C49 HfSi2 (Cmcm) | r2SCAN, intrinsic part, bands filled at 300 K | unconventional spin Hall conductivity (r²SCAN, spin polarisation along the spin flow): 82 ħ/e S/cm | spin-Hall conductivity (SHC) at the r²SCAN level: -328 ħ/e S/cm
tetragonal Mo4N3 (I4/mmm) | r2SCAN meta-GGA | volume: 11.0 Å3/atom
tetragonal Ti4MoCo3 (P4/mmm) | r2SCAN+DMFT at 600 K with a fixed double counting, paramagnetic, with an assumed rate for phonons (remark: with mostly assumed scattering) | ρ_DMFT(600 K): 50 micro-ohm cm | DMFT Seebeck coefficient at 600 K: -6.1 uV/K
orthorhombic La3AlO6 (Cmc21) | HSE06 hybrid DFT | net magnetic moment μ: 0.00 Bohr magnetons per atom
tetragonal Ba3Hf2O7 (I4/mmm) | r2SCAN+rVV10 | lattice thermal conductivity κ_a at room temperature from r2SCAN BTE calculations: 5.21 W m⁻¹ K⁻¹ | b-axis lattice thermal conductivity at room temperature from the Boltzmann transport equation with r2SCAN: 5.21 W m⁻¹ K⁻¹ | phonon thermal conductivity along the c axis at room temperature from r2SCAN Boltzmann transport calculations: 2.75 W m⁻¹ K⁻¹ | phonon mean free path at 50% cumulative lattice thermal conductivity at room temperature (BTE, r2SCAN): 16.8 nm | isotopically pure average lattice thermal conductivity at room temperature (r2SCAN, BTE): 4.40 W m⁻¹ K⁻¹ | τ_4ph⁻¹/τ_tot⁻¹ for heat-carrying modes (r2SCAN-BTE, T = 300 K): 15.0 %
rhombohedral Mo2O3 (R-3c) | HSE06 hybrid DFT (remark: without scattering by spins, k-mesh untested) | BTE-calculated a-axis lattice thermal conductivity κ_L at room temperature at the HSE06 level: 4.28 W m⁻¹ K⁻¹ | lattice thermal conductivity κ_b at room temperature from HSE06 BTE calculations: 4.28 W m⁻¹ K⁻¹ | lattice thermal conductivity along the c axis at room temperature (BTE, HSE06): 14.52 W m⁻¹ K⁻¹ | isotropic average of κ_l at room temperature in the absence of isotopic disorder (HSE06 Boltzmann transport calculation): 7.87 W m⁻¹ K⁻¹ | largest eigenvalue of the κ_l tensor at room temperature (HSE06 + BTE): 14.52 W m⁻¹ K⁻¹
rhombohedral HgSi8S (R3m) | r2SCAN+rVV10 | net magnetic moment μ: 0.00 Bohr magnetons per atom
EuGd2Te4 (Pnma) | r2SCAN meta-GGA | computed energy gap: 0.32 eV
tetragonal ZnIn2SnN4 (I-42m) | r2SCAN meta-GGA | modulus of rigidity (G): 61 GPa | elastic modulus (E): 159 GPa
tetragonal Y2Hf2O5Se2 (I4/mmm) | r2SCAN with independent particles and HSE06's gap | Abbe number V_d: 17.7 | difference in optical absorption threshold between polarizations: 0.76 eV | independent-particle electronic dielectric constant: 5.20 | theoretical maximum solar cell efficiency for a film 500 nm thick: 2.8 % | absorption coefficient at 589 nm: 0.00 per μm
orthorhombic YTa2N4 (Cmcm) | r2SCAN meta-GGA | formation energy per atom: -1.57 eV atom⁻¹
tetragonal Rb3Nb(O2)4 (I-42m) | r2SCAN meta-GGA | net magnetic moment μ: 0.00 Bohr magnetons per atom
trigonal AlGeO3 (P-31m), temperature: 300, mass of: Ge, mass: 209.0 | Boltzmann equation in the hybrid HSE06, with Ge's mass set to 209 | relative coherence contribution to the lattice thermal conductivity at room temperature (BTE, HSE06, mass of one element modified): 1.00 % | proportion of heat-carrying phonon scattering due to 4-phonon interactions at room temperature (Peierls-Boltzmann equation, HSE06 hybrid functional, one element assigned a different mass): 2.0 % | κ_L-weighted median phonon MFP at room temperature (HSE06 BTE, one element's atomic mass modified): 257.6 nm | a-axis phonon thermal conductivity κ_ph at room temperature from HSE06 Boltzmann transport with one element's mass artificially changed: 38.13 W m⁻¹ K⁻¹ | BTE-calculated LTC along the b axis at room temperature using the HSE06 hybrid functional with one element assigned a different mass: 38.13 W m⁻¹ K⁻¹ | HSE06 phonon thermal conductivity in the c direction at room temperature from the Boltzmann transport equation with the mass of one atomic species changed: 26.08 W m⁻¹ K⁻¹
CaSc2Te4 (C2/m) | r2SCAN meta-GGA | modulus of rigidity (G): 22 GPa | elastic modulus (E): 54 GPa
Y5In2O2 (Imma) | r2SCAN meta-GGA | mass per unit volume: 5.50 g/cm^3 | energy above the convex hull of competing phases: 81 meV per atom | E_coh: 5.14 eV atom⁻¹ | D(E_F): 0.44 per eV per atom
trigonal AlSiCN (P3m1) | DD-r2SCANH | computed energy gap: 5.04 eV